Si$_2$GeSn (space group P2/m, no. 10), (010) in-plane biaxial strain of +0.5% / GFN1-xTB (tight binding) / volume per atom: 24.8 Å³ per atom
In8Al2P8BiSb (space group Pm), -2% biaxial strain in the (010) plane / vdW-DF2 / ΔE vs. the undeformed cell: 6.136 meV/atom / average in-plane normal stress (+ tensile, − compressive): -1.783 GPa